Within RPBE//rev-vdW-DF2, Ti(N(CH3)2)Cl2 adsorbed on Si-terminated C49-TiSi2(021) (axes a < c < b) (remark: the same calculation in rev-vdW-DF2 missed its lab check) is found to have a formation energy (against Ti(s), CH4(g), NH3(g), HCl(g) and H2(g)) of -1.07 eV. Within HSE06 on r²SCAN+rVV10 geometries, Be-Sn codoped zincblende GaN with 8.33% and 8.33% of the cations replaced, respectively (stress-free, one quasi-random Ga40Be4Sn4N48 cell) (remark: not checked against measurements) is found to have an energy relative to the wurtzite phase of 0.7 meV per formula unit. Within r2SCAN, a Zn atom (bonded to 5 O; 3.83 Å from the defect) at an O vacancy (charge +2; the missing O was bonded to 4 Zn; nearest metals Zn at 2.1 Å, Zn at 2.4 Å, Zn at 2.5 Å, Zn at 3.1 Å and Zn at 3.2 Å) in amorphous In-Zn-O with In:Zn = 1:5 (remark: such values missed their lab check; a learned potential made the glass; includes a lasting rearrangement of the glass) is found to have a quadrupole coupling C_Q of ⁶⁷Zn of 16.4 MHz and a field-gradient asymmetry η of 0.69. Diffusion of interstitial Fe in monoclinic ZrO2 (P2_1/c, monoclinic) (path: the lowest for long-range travel within one plane, charge 0) was studied in r2SCAN (remark: not checked against measurements), where its migration barrier equals 2.21 eV and its migration volume (positive if pressure raises the barrier) equals 6.7 Å³. An O atom (of a hydroxyl; neighbours Ga at 1.83 Å (which has 4 O), Ga at 2.07 Å (5 O); H at 0.983 Å; 0.98 Å from the defect) at interstitial H (charge +1; as a hydroxyl; nearest metals Ga at 2.3 Å, Ga at 2.6 Å, Ga at 2.6 Å, Ga at 2.7 Å and Ga at 2.9 Å) in amorphous In-Ga-O with In:Ga = 1:5 was studied in LAK with a full core hole on r²SCAN geometries (remark: such values missed their lab check; a learned potential made the glass), where its shift of the onset of the O K-edge absorption (relative to the same atom without the defect) equals 2.06 eV and its shift of the centroid of the O K-edge absorption (relative to the same atom without the defect) equals 0.76 eV. Diffusion of interstitial Pt in zinc-blende BAs (path: the lowest for long-range travel, charge 0) was studied in r2SCAN (remark: not checked against measurements), where its lowest principal value of the saddle's elastic dipole less the ground state's orientation average (positive if it expands the crystal) equals -7.3 eV, its middle principal value of the saddle's elastic dipole less the ground state's orientation average (positive if it expands the crystal) equals 10.4 eV and its highest principal value of the saddle's elastic dipole less the ground state's orientation average (positive if it expands the crystal) equals 13.5 eV. the gas-phase abstraction MoCp2Cl2 + CH3 → MoCp2Cl + CH3Cl was studied in transition-state theory with Eckart tunneling on ωB97M-V//ωB97X-D3(BJ) (remark: not checked against measurements), where its log10 of the reaction probability per collision (100 °C, high-pressure limit) equals -11.4, its log10 of the reaction probability per collision (200 °C, high-pressure limit) equals -9.9, its log10 of the reaction probability per collision (300 °C, high-pressure limit) equals -9.0 and its log10 of the reaction probability per collision (400 °C, high-pressure limit) equals -8.3. Te on P's site in In4AsP3 (P-43m) (an ordered alloy, with the pure elements as reservoirs) was studied in HSE06 (remark: not checked against measurements), where its formation energy with Fermi level in mid gap equals -0.21 eV, its most stable charge with Fermi level in mid gap equals 1 e and its formation energy with Fermi level at valence band top (charge +1) equals -0.79 eV. Within rev-vdW-DF2 on r²SCAN+rVV10 geometries, the reaction Al-O + HCl → Al-Cl + H-O of one molecule with one Al-O bond in HfAl2O5 in the amorphous state (at one 1.85 Å bond picked as typical, with the attacked Al bonded to 4 O, and the leaving O to 3 Al at angles of 119° and 121° to the bond) (remark: the same calculation in r2SCAN+rVV10 missed its lab check on reaction energies; a learned potential made the glass; other bonds change too; the search is unsure in glasses with a metal; the molecule falls apart with no barrier; includes a lasting rearrangement of the glass) is found to have a reaction energy (from the free gas and the empty glass, negative if favourable) of 2.10 eV. interstitial O in non-crystalline In-Ga oxide of metal ratio In:Ga = 1:1 (at a site where it rests at charge 0 as a peroxide ion, with O bonded to Ga at 1.89 Å, In at 2.21 Å, and O bonded to In at 2.15 Å, Ga at 2.27 Å, In at 2.37 Å) was studied in HSE06 (relaxed in HSE06) (remark: a learned potential made the glass; not checked against measurements, and a related check on crystals missed; one site in one model), where its transition level below conduction band (0/-1) equals 1.20 eV, its transition level below conduction band (-1/-2) equals 1.30 eV, its transition level above valence band (0/-2) equals 1.36 eV, its transition level above valence band (0/-1) equals 1.41 eV and its transition level above valence band (-1/-2) equals 1.31 eV. The etch step (*O)3Si(NH2) + HF(g) → (*O)2SiF(NH2) + *OH (HF breaking the Si-O back bond, with a neighbouring group of the surface as the proton's relay) on (101) face of α-cristobalite SiO2 carrying 4.9 NH2 per nm² (1.63 nm² cell) was studied in RPBE//r²SCAN+rVV10 (remark: not checked against measurements; the surface is metastable, as it has a lower form), where its adsorption energy before reaction (negative if bound) equals -0.43 eV, its reaction energy (from the separated reactants to the product) equals 0.13 eV and its reaction energy (from the separated reactants to the product, at the best site found) equals -0.14 eV. Within PBE0-D3(BJ)/SMD//B3LYP-D4, Si–O bond cleavage in SiF3-OSn(OH)3 (tin silicate cluster model) by HF2⁻ in aqueous solution (3 further explicit waters, etchant at 1 mol/L, associative path) (remark: this method missed its lab check; includes the metal's uptake of water; the metal may hold too few waters; forms with a further bridge, which can be much lower, were left out) is found to have a Gibbs energy of the third intermediate relative to the separated reactants (adduct, 25 °C) of -49.2 kJ/mol, a Gibbs energy of the fourth intermediate relative to the separated reactants (adduct, 25 °C) of -50.5 kJ/mol, a Gibbs energy of the fifth transition state relative to the separated reactants (Si-O breaks, 25 °C) of -25.3 kJ/mol and a Gibbs energy of the product complex relative to the separated reactants (25 °C) of -67.2 kJ/mol. A Cl atom (bonded to Ta, and to Hf of the surface; Cl-Ta 2.40 Å, Cl-surface Hf 2.85 Å) of intact adsorbed TaCl5 on bare monoclinic HfO2(001) (coverage 0.95 per nm²) was studied in r²SCAN ΔSCF on r²SCAN+rVV10 geometries (remark: not checked against measurements; the surface is metastable, as it has a lower form; at best metastable, as a reacted form is lower), where its core-level Cl 2p3/2 binding-energy shift (relative to Cl bonded to Ta in gaseous TaCl5, a mean over 5 such atoms) equals -1.17 eV, its initial-state part of the Cl 2p3/2 shift (relative to Cl bonded to Ta in gaseous TaCl5, a mean over 5 such atoms) equals 0.02 eV and its final-state (screening) part of the Cl 2p3/2 shift (relative to Cl bonded to Ta in gaseous TaCl5, a mean over 5 such atoms) equals -1.19 eV. Within r2SCAN, a pair made of a Se atom occupying a P lattice site and a C atom occupying a P lattice site in zinc-blende InP (F-43m, cubic) (charge 0, Cs symmetry, local vibrational mode: the 2nd highest of 3) is found to have a share of the mode's kinetic energy (on the defect's C) of 0.95, a share of the mode's kinetic energy (on an In 2.23 Å from the defect's C) of 0.02 and an angle of the motion from a ⟨110⟩ direction (for the defect's C) of 1 degrees. Within r²SCAN+rVV10 with HSE06 band edges, a Fe atom occupying a Mg lattice site in MgZnSe2 (P-4m2, tetragonal) (an ordered alloy) (remark: less sure for a partly filled d or f shell; a charge may not be stable; the host's gap may be too narrow; this method missed its lab check) is found to have a transition level above valence band (0/-1) of 2.89 eV and a transition level below conduction band (0/-1) of 0.05 eV. an unbroken Ga-O bond near the interface between amorphous SiO2 and β-Ga2O3(-201) (0.0 Å into the β-Ga2O3 from interface 1, total charge 0, reaction: Ga-O + HF → Ga-F + H-O) was studied in r2SCAN (remark: one path at one site in one model; a route with other bond changes is lower; may include a change elsewhere in the stack; not checked against measurements), where its forward barrier equals 1.10 eV and its reverse barrier equals 0.99 eV. Within r2SCAN, Be substituting for Si at the Si-core Lomer edge dislocation in SiC (F-43m, cubic) (Burgers vector 1/2⟨110⟩, line along ⟨110⟩, glide plane (001), core structure: 5/7 ring, one defect per 12.3 Å of line) (remark: this method missed its lab check in Si; may be much too strong, as the cell's other dislocations add to the shear; the crystal between the cell's cores is strongly sheared) is found to have a binding energy to the dislocation (positive if they attract, Fermi level at mid-gap, charge 0 at the core and -1 in the bulk) of 1.36 eV, a binding energy to the dislocation (positive if they attract, charge 0) of 2.04 eV, a binding energy to the dislocation (positive if they attract, charge -1) of 1.38 eV and a binding energy to the dislocation (positive if they attract, charge -2) of 0.82 eV. the aqueous-phase ligand substitution step [Hf(OH)2(H2O)6]²⁺ + C6H6O ⇄ [Hf(C6H5O)(OH)(H2O)6]²⁺ + H2O (ligand, in any protonation state: phenolate) was studied in PBE0-D3(BJ)/SMD//B3LYP-D4 with no outer waters (remark: not checked against measurements, and ωB97M-V/SMD's mean absolute error on binding constants is 9.3 log units), where its log10 of the equilibrium constant at 25 °C equals 1.2. Within HSE06-D3(BJ)//r²SCAN+rVV10 with a CCSD(T) cluster correction, the reaction N-H* + N-Si(NH2)3* → (N)2Si(NH2)2* + NH3 (condensation; following N-H* + SiCl4 → N-SiCl3* + HCl and then N-SiCl3* + NH3 → N-SiCl2(NH2)* + HCl and then N-SiCl2(NH2)* + NH3 → N-SiCl(NH2)2* + HCl and then N-SiCl(NH2)2* + NH3 → N-Si(NH2)3* + HCl; the grafted Si is bonded to one NH of the surface) on (0001) surface of β-Si3N4 covered with NH2 (6.0 nm⁻²) and NH (6.0 nm⁻²) (1.50 nm² cell) (remark: not checked against measurements; a higher saddle may lie on the way) is found to have an activation barrier of 2.18 eV. Within r²SCAN+rVV10, a single Co adatom on the Cu(100) surface whose outermost layer is one-quarter Ir (remark: not checked against measurements; the adatom is partly embedded, or the surface buckles under it; probably depends on the cell's size; the added element's arrangement is assumed) is found to have a barrier for exchange with a surface atom of 0.670 eV. Within HSE06, a vacant O site in C-type Sc2O3 (net spin 0 μB at charge +2 and 1 μB at charge +1) (remark: such energies were too low in their lab check) is found to have a vertical emission energy if radiative (electron capture at charge +2) of 1.13 eV, a vertical photoionization energy (electron release from charge +1) of 3.40 eV, a vertical emission energy if radiative (hole capture at charge +1) of 2.30 eV and a vertical photoionization energy (hole release from charge +2) of 4.58 eV. The band of the symmetric Si-C stretch of CH3 bonded to Si (one mode per cell) at the reacting site after the step S-H* + SiMe3(NMe2) → S-SiMe3* + HNMe2 on zinc-blende ZnS(110) slab bearing two intact H2S, one SH and one H for every three surface Zn atoms (1.2 nm² cell) was studied in r²SCAN+rVV10 (remark: the product may have lower forms), where its mean length of the stretching bonds equals 1.858 Å and its Cartesian force constant between the bond's two atoms (along the bond) equals 15.2 eV/Å². Within DD-r²SCAN, a pair made of a Li atom occupying a Ga lattice site and an Al atom occupying a Ga lattice site in alpha-GaN (net spin 2 μB at charge 0 and 1 μB at charge -1) is found to have a mass-weighted displacement ΔQ between the charge states (0/-1) of 1.80 amu^½ Å and a largest displacement of an atom between the charge states (0/-1) of 0.17 Å. Within r2SCAN, Ti substituting for Al at the coincidence interface of RhAl(110) with O-terminated α-quartz SiO2(0001) (substituting for Al 0.8 Å from the interface plane, one solute atom per 1.25 nm², matched at 10:6 surface cells, rotated by 0°, SiO2 strained by 0.9% and -1.1%) (remark: not checked against measurements; an idealized interface, with no sites tried inside the SiO2; the partner has distorted) is found to have a segregation energy from a substitutional site in bulk RhAl (negative if bound) of -0.88 eV.